First-principles data

With RPBE on r²SCAN geometries, we obtain for an interstitial Cr atom in Ta4N5 in I4/m (remark: not checked against measurements) a heat of solution of Cr from bulk chromium of 1.72 eV.
With DD-PBE0 on HSE06 geometries, we obtain for C replacing O next to Sc replacing Hf in HfO2 in Pca21 (charge 0, spin 1/2, on the O site with 3 Hf at a mean 2.10 Å, about C1 symmetry, nucleus: Sc with 6 O at 2.05 to 2.31 Å and 1 C at 2.21 Å, part of the defect, 2.21 Å from the atom with the most spin) (remark: this charge is never the stable one; the electron may be partly the host's own) a spin density integrated over the atom's Voronoi cell of 0.019 electrons.
With rev-vdW-DF2//r²SCAN+rVV10, we obtain for a neutral Te atom on Ge's site in Ge(001) surface with a 2×1 surface unit cell and Cl termination (1.28 nm² cell) (remark: r2SCAN+rVV10 missed its lab check; includes a rearrangement of the surface) an E_seg(9→3), site below a dimer row, negative = favourable of -0.95 eV.
With HSE06 on r²SCAN geometries, we obtain for a Ga atom (bonded to 5 O at 1.87 to 2.10 Å) in amorphous oxide with a metal composition of In:Ga:Zn = 2:3:1 (defect-free, quenched sample 8) (remark: such values missed their lab check; a learned potential made the glass; the sign means little, as η is near 1) a ⁷¹Ga QCC (C_Q) of 14.5 MHz.